Simulation summary

In$_3$S$_4$ (Cmmm), -2% [010] uniaxial strain | HSE06 | calculated energy band gap 0.00 eV
L12 PtFe$_3$, parallel spin configuration | BEEF-vdW | magnetic moment per atom 2.15 μB/atom [experiment: PtFe3 (Cu3Au type, Pm-3m): saturation moment per atom 2.24 μB (0 K, ordered state)]
La2CuO4 (Cmce) | optB88-vdW | calculated energy band gap 0.00 eV
Y2Ir2Co (Immm), at 5 GPa | N12 | magnetic moment per atom 0.18 μB/atom
In2PbFeCl6 (R-3), -0.8% uniaxial strain along [11-20] | PBEsol+SOC | magnetic moment per atom 0.40 μB/atom
cubic antiperovskite SnBa$_3$O, uniaxial [001] strain of +3%, laterally clamped | MACE-MPA-0 (machine-learned potential) | strain energy 6.079 meV per atom | σ (uniaxial, tension positive) 1.834 GPa
NiPt$_2$Ta$_3$ (P2$_1$/m) | PBEsol | mean first-shell distance at the Ta site 2.873 Å
Ru$_5$Nb$_3$Ti$_2$ (P4/mmm), +4.5% shear deformation between [001] and [110] | r2SCAN | average distance from each atom to its closest neighbor 2.629 Å | shortest Ru–neighbor distance in the first coordination shell 2.598 Å | distance from ruthenium to the furthest atom in its first coordination sphere 3.333 Å
chalcopyrite GaCuTe$_2$ (I$\bar{4}$2d), uniaxial [100] strain of +3%, laterally clamped | LDA | strain energy 6.127 meV per atom | σ (uniaxial, tension positive) 2.484 GPa
YLaO$_3$ (Imma), biaxial ε$_∥$ = +2%, (100) plane | PET-OMat-S (machine-learned potential) | strain energy 9.707 meV per atom | mean biaxial stress (tension positive) 4.839 GPa
Al6N4PAs (P3m1) | PBEsol | density of electronic states g(E) within roughly 0.4 eV on either side of the Fermi level 0.149 states/eV per atom
Pb$_4$Be$_3$S$_3$Se$_4$ (R3m) | PBEsol | crystallographic density D$_x$ 6.002 g/cm^3 | average distance from each atom to its closest neighbor 2.470 Å | lattice constant a 3.666 Å | cell length c 90.44 Å | ⟨d⟩ from the Be site to its 6 NNs 2.878 Å
Bi$_3$Ga$_4$N (Pm$\bar{3}$m) | LAK | calculated energy band gap 0.00 eV
NbS (P$\bar{6}$m2), biaxially strained by +2% in the (10$\bar{1}$0) plane, cell otherwise fixed | r2SCAN | average distance from each atom to its closest neighbor 2.554 Å | shortest Nb–neighbor distance in the first coordination shell 2.554 Å | distance from niobium to the furthest atom in its first coordination sphere 2.565 Å
Pb2ScBiO6 (R-3) | TPSS | E$_f$ -1.69 eV per atom
HfTi$_2$CrC$_2$N$_2$ (Cm), ordering with Cm symmetry, 29% of pairs unlike | r2SCAN | density of electronic states g(E) within roughly 0.4 eV on either side of the Fermi level 0.207 states/eV per atom | spin polarization near the Fermi level -21.80 % | largest atomic spin magnetic moment 2.573 μ_B
In6AlSb7 (R3m) | BEEF-vdW | volume per atom 36.4 Å³ per atom
SnWTe$_4$ (Cm) | vdW-DF3-opt2 | calculated energy band gap 0.00 eV
In$_2$AuAsS$_2$ (I$\bar{4}$m2) | PET-MAD-S 1.6+D3(BJ) (machine-learned potential) (remark: without LO-TO splitting) | highest-frequency Γ mode without LO–TO splitting 294 cm⁻¹
BaCdSn2O6 (R32) | HSE06 | calculated minimum vertical band gap 2.507 eV
ZrPt2Se4Te2 (Cm) | r2SCAN+D3(BJ) (remark: doubtful: the gap is so narrow that the bands may be crossed or inverted) | calculated energy band gap 0.07 eV
Pt$_5$Mo$_3$ (Pmm2), +1.2% [100] uniaxial strain | MEAM (force field) | volume per atom 14.9 Å³ per atom
Sc$_2$MgTe$_4$ (R$\bar{3}$m) | rev-vdW-DF2 | m$_h$* (harmonic average over directions) 0.573 m0
Al$_4$CoZnO$_8$ (F$\bar{4}$3m) | PBEsol | bulk elastic modulus 204 GPa
Au$_2$Ag$_3$Pd$_5$Mg$_2$ (Cm), pressurized to 7.5 GPa | EAM (force field) | volume per atom 15.7 Å³ per atom
RuW3C2N2 (P3m1) | AM05 | density of electronic states g(E) within roughly 0.2 eV on either side of the Fermi level 0.494 states/eV per atom
TiNAt (Pmmn), on the lattice of HfNAt | PET-MAD-S 1.6+D3(BJ) (machine-learned potential) | bulk elastic modulus 14 GPa
PbPdI$_6$ (R$\bar{3}$m) | LDA | volume per atom 37.6 Å³ per atom
BiLiRb$_2$F$_6$ (Fm$\bar{3}$m) | PBEsol | volume per atom 16.3 Å³ per atom
NbSn2S5Se (P3m1), -2.25% uniaxial strain along [11-20] | TM | density of electronic states g(E) within roughly 0.2 eV on either side of the Fermi level 0.261 states/eV per atom
PbH$_3$Br (Cmc2$_1$), pressurized to 2.5 GPa | LDA | volume per atom 15.4 Å³ per atom
Mo$_4$Ti$_3$ (I4/mmm), biaxially strained by +1.6% in the (001) plane, cell otherwise fixed | HSEsol | calculated energy band gap 0.00 eV